{"compound": "sodium hexafluorobismuthate", "space_group": "Fm-3m", "system": "neutral missing Na atom, supercell size: 32 atoms", "method": "vdW-DF", "highest spin magnetic moment among all atomic sites [μB]": 0.100}